Simulation summary

Compound, Symmetry, System, Theory, Result
CdSb₄, No. 14, -, PBE, density of states within about 0.2 eV of the Fermi level 0.087 states/eV per atom
CoPtGeSi, P21, "(001) surface, 16.5 Å film", PBE, density of states within about 0.2 eV of the Fermi level 0.404 states/eV per atom
Co₂Cu₂Al (110), No. 44, 8.3 Å thick film, PBEsol, density of states within about 0.2 eV of the Fermi level 0.749 states/eV per atom; spin polarisation near the Fermi level -48.72 %; largest spin moment on one atom 1.600 μB
Zr3Ta2C5, R-3m, "(100) surface, 8.4 Å film", r2SCAN, density of states within about 0.2 eV of the Fermi level 0.452 states/eV per atom